DFT results

Task: estimate the MN12-SX result for CaCuAuGeS4 (C2).
Answer: calculated bandgap 1.0 eV

Q: What does PBEsol+DMFT give for Ga4Fe4C (I4/mmm, No. 139)?
A: The maximum dynamically screened moment of a d shell in the paramagnetic state is 1.159 Bohr magnetons, the max. instantaneous d moment is 2.006 Bohr magnetons and the mass enhancement m*/m is 2.162.